First-principles data

compound  space group  system  method  remark  isotropic ⁶⁹Ga hyperfine coupling a [MHz]  axial ⁶⁹Ga hyperfine coupling b (A∥ = a + 2b) [MHz]
wurtzite GaN  P6_3mc, No. 186  indium-on-gallium substitution next to a manganese-on-gallium substitution (In_Ga–Mn_Ga), charge +1, spin 3/2, about C1 symmetry, nucleus: Ga with 4 N at 1.93 to 1.97 Å, 3.21 Å from the atom with the most spin  r2SCAN on HSE06 geometries  the isotropic part lacks core polarization; in a test radical the isotropic part was over 25% off the all-electron value  29.3  2.02